Computed values

With LAK on r2SCAN geometries, we obtain for an In atom (bonded to 6 O at 2.06 to 2.44 Å) (the higher in coupling of 2 such) in non-crystalline In₂O₃ (defect-free quenched configuration #6) (remark: such values missed their lab check, which had only other elements; a learned potential made the glass) a ¹¹⁵In nuclear quadrupole coupling constant (C_Q) of 176 MHz.

Calculations on the decomposition of SiH₂Cl₂* into SiHCl₂* and H* over Si-terminated C54 TiSi₂(111) with C₆H₆ preadsorbed at 1.7 × 10¹⁴ cm⁻² (in-plane cell area 1.82 nm²) with harmonic transition-state theory on optB88-vdW//rev-vdW-DF2 (remark: the same calculation in rev-vdW-DF2 missed its lab check on clean surfaces' barriers; it may split as it lands) yield a log₁₀ of the forward rate constant k_f (s⁻¹) at 200 °C of 12.6, a log₁₀ of the forward rate constant k_f (s⁻¹) at 300 °C of 12.7 and a log₁₀ of the forward rate constant k_f (s⁻¹) at 400 °C of 12.7.

Calculations on interstitial nickel (Niᵢ) in bixbyite Y₂O₃ with r2SCAN with HSE06 band edges (remark: a lower state may be missing) yield a zero-phonon energy for electron capture at a centre of charge +2 of 2.91 eV, a reorganisation energy λ for electron capture by a centre of charge +2 of 1.47 eV and a 300 K emission peak width (FWHM) for capture of a CBM electron by the +2 charge state of 0.73 eV.

With HSE06 on r2SCAN+rVV10 geometries, we obtain for a bilayer of PtSSe (Se-Pt-S from the bottom) on H-MoTe2 in AbA CbA stacking (stacking sequence read from the bottom up, capital letters denote anions, lattice-matched by strain) (remark: not checked against measurements) a VB edge position at K relative to E_vac on the upper side of -6.124 eV, a wavefunction weight on layer 1 from the bottom at the valence band edge E_v of 99 %, a wavefunction weight on layer 2 from the bottom at the valence band edge E_v of 1 %, a conduction band minimum at K relative to the top vacuum level of -4.711 eV, a layer-resolved CBM weight (layer 1, numbered bottom to top) of 100 % and a layer-resolved CBM weight (layer 2, numbered bottom to top) of 0.00 %.